Within r2SCAN+rVV10, CsNp2Se6 (C2/m) is found to have a net magnetic moment μ of 0.8 μB per atom.
Within HSEsol, Be2CuNaAs2 (P4/nmm) is found to have a net magnetic moment μ of 0.0 μB per atom.
CrZrB8 (Pmmm) was studied in DFT-r2SCAN, where its net magnetic moment μ equals 0.0 μB per atom.
Within DFT-PBE, ScBiSr2O6 (P2_1/c) is found to have a net magnetic moment μ of 0.0 μB per atom.
FeCu2S6 (Pnnm) was studied in DFT-PBE, where its net magnetic moment μ equals 0.0 μB per atom.
Within r2SCAN+U, BaCo4SnO7 (I-4) is found to have a net magnetic moment μ of 0.0 μB per atom.
Within DFT-r2SCAN, IrRhBa2N2 (P4/mmm) is found to have a net magnetic moment μ of 0.0 μB per atom.
Within r2SCAN+D4, HgI2 (Cmce) is found to have a net magnetic moment μ of 0.0 μB per atom.
Cs2KPdF6 (I4/mmm) was studied in DFT-r2SCAN, where its net magnetic moment μ equals 0.0 μB per atom.
Within DFT-PBE, Au3K3Sb2 (R-3m) is found to have a net magnetic moment μ of 0.0 μB per atom.
Within r2SCAN+U+rVV10, Mo3VO6 (R3) is found to have a net magnetic moment μ of 0.1 μB per atom.
Cd3Ti2C (P6_3/mmc) was studied in DFT-r2SCAN, where its net magnetic moment μ equals 0.0 μB per atom.
Within DFT-r2SCAN, CoHBO3 (P-1) is found to have a net magnetic moment μ of 0.0 μB per atom.
Within DFT-HSE06, TiVB2O6 (R-3) is found to have a net magnetic moment μ of 0.0 μB per atom.
Within DFT-r2SCAN, VMnCuO4 (Cmcm) is found to have a net magnetic moment μ of 0.0 μB per atom.
HfLi2TeO6 (R3) was studied in r2SCAN+D3, where its net magnetic moment μ equals 0.0 μB per atom.